Simulation summary

Compound, Space group, Theory, Density [g/cm³], Energy above competing phases [meV/atom], Cohesive energy [eV/atom], States at Fermi level [per eV per atom]
ZrMnPd6, "P4/mmm, #123", r²SCAN, 10.52, 1, 4.80, 0.58
NbSn, "P63/mmc, #194", r²SCAN, 7.61, 415, 4.60, 0.72